First-principles data

When Ru substituting for Ni at the coincidence interface of NiAl(110) with bcc Ta(110) (ground-state site, 1 solute atom / 0.70 nm², 2:3 surface-cell match, in-plane rotation 0°, strain in Ta 0.1% and 0.1%) is calculated with r2SCAN (remark: an idealized interface, with no sites tried inside the Ta), the shortest Ru–Al interatomic distance involving the solute is 2.52 Å, the shortest Ru–Ta interatomic distance involving the solute is 2.66 Å, the shortest Ru–Ni interatomic distance involving the solute is 2.90 Å, the Bader partial charge of the Ru impurity atom is -2.57 e and the V_Voronoi of the Ru solute is 14.0 Å³.